- amorphous Sn65In25Ga10 oxide: r2SCAN+rVV10 (remark: a learned potential made the glass) harmonic heat capacity (100 K) 0.159 J/(g K), harmonic heat capacity (150 K) 0.237 J/(g K), harmonic heat capacity (200 K) 0.298 J/(g K), harmonic heat capacity (250 K) 0.343 J/(g K), harmonic heat capacity (300 K) 0.377 J/(g K), harmonic heat capacity (400 K) 0.419 J/(g K)
- amorphous Hf39La26Al24Ta11 oxide: r2SCAN+rVV10 (remark: a learned potential made the glass; this method failed its lab check; its conductivities tend to be low) Allen-Feldman thermal conductivity at 300 K 0.772 W/(m K), thermal diffusivity at 300 K 0.328 mm²/s
- amorphous As50Sn15Te35: r2SCAN+rVV10 (remark: a learned potential made the glass; this method failed its lab check; its conductivities tend to be low) Allen-Feldman thermal conductivity at 300 K 0.155 W/(m K), thermal diffusivity at 300 K 0.116 mm²/s
- non-crystalline HfO₂, Eu_Hf center: HSE06 (remark: this method failed its lab check; a learned potential made the glass) standard deviation over sites of the transition level above valence band (0/-1) 0.19 eV, standard deviation over sites of the transition level above valence band (-1/-2) 0.26 eV
- non-crystalline Ti₁₅.₂La₇.₆Si₆.₉Hf₄.₈O₆₅.₄: r2SCAN+rVV10 (remark: a learned potential made the glass) Cahill-Pohl minimum thermal conductivity at 300 K 0.96 W/(m K), Cahill-Pohl minimum thermal conductivity at high temperature 1.1 W/(m K), longitudinal speed of sound 5.28 km/s, transverse speed of sound 2.74 km/s
- non-crystalline Si₂₅.₆Al₆.₂La₃.₅Mg₃.₅O₄₅.₃N₁₅.₉: r2SCAN (remark: a learned potential made the glass) static dielectric constant 8.596
- amorphous Zr59B23Al18: r2SCAN (remark: a learned potential made the glass) density 5.622 g/cm³, mean coordination 11.597, mean bond length 2.929 Å, formation energy -0.284 eV/atom
- amorphous C71B29 at 2.765 g/cm³: r2SCAN+rVV10 (remark: a learned potential made the glass) Young's modulus 457.274 GPa, mean coordination 3.823, mean bond length 1.570 Å, formation energy 0.497 eV/atom, pressure 8.630 GPa
- non-crystalline arsenic-selenium (9 at.% As and 91 at.% Se): r2SCAN+rVV10 (remark: a learned potential made the glass; its conductivities tend to be high) Cahill-Pohl minimum thermal conductivity at 300 K 0.23 W/(m K), Cahill-Pohl minimum thermal conductivity at high temperature 0.23 W/(m K), longitudinal speed of sound 2.00 km/s, transverse speed of sound 1.05 km/s
- amorphous iron-boron-carbon (79 at.% Fe, 15 at.% B and 6 at.% C): r2SCAN (remark: a learned potential made the glass) harmonic heat capacity (500 K) 0.506 J/(g K), harmonic heat capacity (600 K) 0.515 J/(g K)
- non-crystalline Si₂₄.₇P₇.₄O₆₇.₉: r2SCAN+rVV10 (remark: a learned potential made the glass) Cahill-Pohl minimum thermal conductivity at 300 K 1.0 W/(m K), Cahill-Pohl minimum thermal conductivity at high temperature 1.2 W/(m K), longitudinal speed of sound 5.44 km/s, transverse speed of sound 3.35 km/s
- non-crystalline silicon-selenium (33 at.% Si and 67 at.% Se): r2SCAN+rVV10 (remark: a learned potential made the glass) density 3.25 g/cm³
- amorphous Sb22Ge20Se58: r2SCAN with HSE06's shift (remark: a learned potential made the glass; this method failed a lab check: Tauc gap, between like materials) calculated Tauc gap 1.211 eV
- non-crystalline silicon-nitrogen-oxygen-hydrogen (55 at.% Si, 22 at.% N, 6 at.% O and 17 at.% H, mass density 2.617 g cm⁻³): r2SCAN (remark: a learned potential made the glass) static dielectric constant 14.856
- non-crystalline Hf₂₇.₄La₁₂.₉O₃₀.₄N₂₉.₂: r2SCAN with HSE06's shift (remark: a learned potential made the glass) calculated Tauc gap 3.241 eV, refractive index at 633 nm 2.382
- non-crystalline SiB₁.₀₆₇C₄.₆ (mass density 2.917 g cm⁻³): r2SCAN+rVV10 (remark: a learned potential made the glass) harmonic heat capacity (100 K) 0.123 J/(g K), harmonic heat capacity (150 K) 0.277 J/(g K), harmonic heat capacity (200 K) 0.448 J/(g K), harmonic heat capacity (250 K) 0.615 J/(g K), harmonic heat capacity (300 K) 0.769 J/(g K), harmonic heat capacity (400 K) 1.02 J/(g K)
- amorphous zirconium-niobium (54 at.% Zr and 46 at.% Nb): r2SCAN (remark: a learned potential made the glass; some cells are partly ordered) Kubo-Greenwood resistivity at 300 K 127 μΩ cm
- non-crystalline SiN₁.₃₃₃, In_Si center, average over substitution sites, Fermi energy at E_v, relative to tetragonal indium and elemental silicon: r2SCAN (remark: the same calculation in HSE06 failed its lab check in oxides; a learned potential made the glass) formation energy (charge 0) 4.56 eV, formation energy (charge -1) 4.87 eV, formation energy (charge -2) 7.52 eV, formation energy (charge -3) 10.32 eV
- amorphous Ge34Se51Te15: r2SCAN with HSE06's shift (remark: a learned potential made the glass) refractive index at 1550 nm 2.934
- non-crystalline La₂O₃, Tl_La center, mean value for the sites sampled: HSE06 (remark: this method failed its lab check; a learned potential made the glass) transition level above valence band (0/-2) 2.11 eV, transition level below conduction band (0/-2) 2.64 eV
- non-crystalline germanium-tellurium-sulfur (5 at.% Ge, 47 at.% Te and 48 at.% S): r2SCAN+rVV10 (remark: a learned potential made the glass) harmonic heat capacity (100 K) 0.214 J/(g K), harmonic heat capacity (150 K) 0.253 J/(g K), harmonic heat capacity (200 K) 0.275 J/(g K), harmonic heat capacity (250 K) 0.287 J/(g K), harmonic heat capacity (300 K) 0.295 J/(g K), harmonic heat capacity (400 K) 0.303 J/(g K)
- non-crystalline In₂₄.₆Zn₁₉.₃O₅₆.₁: r2SCAN+rVV10 (remark: a learned potential made the glass) density 6.39 g/cm³
- non-crystalline germanium-silicon-arsenic-tellurium (36 at.% Ge, 17 at.% Si, 16 at.% As and 31 at.% Te): r2SCAN+rVV10 (remark: a learned potential made the glass; this method failed its lab check; its conductivities tend to be low) Allen-Feldman thermal conductivity at 300 K 0.177 W/(m K), thermal diffusivity at 300 K 0.127 mm²/s
- non-crystalline In₁₄.₅Sn₁₄.₅Ga₈.₂O₆₂.₉: r2SCAN+rVV10 (remark: a learned potential made the glass; this method failed its lab check; its conductivities tend to be low) Allen-Feldman thermal conductivity (100 K) 0.451 W/(m K), Allen-Feldman thermal conductivity (150 K) 0.594 W/(m K), Allen-Feldman thermal conductivity (200 K) 0.692 W/(m K), Allen-Feldman thermal conductivity (250 K) 0.760 W/(m K), Allen-Feldman thermal conductivity (400 K) 0.867 W/(m K), Allen-Feldman thermal conductivity (500 K) 0.899 W/(m K)